First-principles data

- 4H-CSi [P63mc], C(Si)–O(C), 4H polytype, charge +1, spin 1/2, on the hexagonal site of C and the quasi-cubic site of Si, about Cs symmetry, nucleus: Si with 4 C at 1.88 to 1.93 Å, 3.04 Å from the atom with the most spin, mean of 2 alike: r2SCAN on HSE06 geometries net spin on the atom (in its Voronoi cell) 0.017 electrons